Calculated properties

With r2SCAN meta-GGA, we obtain for Sn_Ga in zinc-blende gallium(III) phosphide (F-43m, No. 216) a Q_Bader(Sn), q = +1 of 1.07 e.
Calculations on a top Sn atom (originally bonded to 5 O and 1 F) carrying 2 CH3 (the surface has 2 F fewer) on fluorinated rutile SnO2(110) (9.3 F/nm²) (1.29 nm² cell) with r2SCAN+rVV10 (remark: a state may be metastable; sensitive to the slab's thickness) yield a Bader net atomic charge (NAC) of Sn of 1.95 e, a total Bader charge of the ligands of -0.39 e, a displacement of the Sn atom toward the vacuum of 2.31 Å, a shortest Sn–surface bond length of 2.05 Å and a residual coordination number of the Sn atom to the surface of 2.
Calculations on Sn_Ge in α-quartz germanium oxide (P3_121, No. 152) with r2SCAN meta-GGA yield a Q_Bader(Sn), q = 0 of 2.53 e.
Calculations on Sn_Te in cubic cadmium telluride with r2SCAN+rVV10 (remark: this charge state isn't settled) yield a Q_Bader(Sn), q = 0 of -0.09 e.